DFT results

amorphous HfO₂ capacitor with Ti₃AlC(001) electrodes, Al atom (bonded to 1 N at 1.84 Å and 7 Ti at 2.79 to 3.17 Å; bonded to the added N; in the electrode's outer plane) at N on O's site (1.6 Å into the amorphous HfO2 from the electrode's outer plane) in a stack by r2SCAN ΔSCF (remark: atoms' shifts narrowly missed their lab check; one small model of the interface; the stack's own moments are left out) -> core-level Al 2p binding energy (from the Fermi level, calibrated to one measured line) 72.45 eV